{"formula": "B20 NiSi", "case": "(001) slab, 4.5 Å film", "xc": "PBEsol", "work function φ [eV]": 4.8, "expt.": "NiSi (Pnma): work function = 4.7 eV"}
{"formula": "wurtzite AlAs", "sg": "P63mc, no. 186", "xc": "HSE06@PBE", "theoretical energy band gap [eV]": 2.4, "expt.": "AlAs (F-43m): band gap = 2.16 eV (298 K)"}
{"formula": "Cd2AsBr", "sg": "R3m", "case": "In substituting for Cd (3-fold site), 1 in 14", "xc": "LDA", "unit-cell parameter a [angstrom]": 4.401, "lattice constant c [angstrom]": 20.97, "⟨dNN⟩ (dopant site, 3-fold coordination) [angstrom]": 2.562, "change in cell volume per atom [%]": 0.750}
{"formula": "ordered Sn0.2Si0.3Ge0.5", "sg": "Cm, no. 8", "case": "B substitutional on Si (B_Si) (site 2 of 3), 1 in 9", "xc": "PBE", "unit-cell parameter a [angstrom]": 7.060, "lattice constant b [angstrom]": 4.083, "lattice constant c [angstrom]": 17.01, "⟨dNN⟩ (dopant site, 4-fold coordination) [angstrom]": 2.193, "change in cell volume per atom [%]": -3.172}
{"formula": "AgAs2CuTe2", "sg": "Pmn21, no. 31", "xc": "rSCAN", "average DOS within approximately ±0.4 eV of the Fermi level [states/eV per atom]": 0.226}
{"formula": "ordered Sc0.5In0.5N", "sg": "P3m1, no. 156", "case": "Ti substitutional on In (Ti_In) (site 1 of 3), 1 in 9", "xc": "PBE0", "remark": "doubtful", "total magnetic moment per cell [μB]": 0.500, "maximum local spin moment [μB]": 0.203}
{"formula": "rucklidgeite (Bi2PbTe4)", "case": "atomically thin sheet, 1 layer", "xc": "rev-vdW-DF2", "ionisation energy [eV]": 5.6}
{"formula": "ordered Si0.5Ge0.5", "sg": "Imm2, no. 44", "case": "(010) slab, 5.9 Å film, hydrogen-capped", "xc": "HSE06@PBE", "theoretical direct band gap [eV]": 2.101}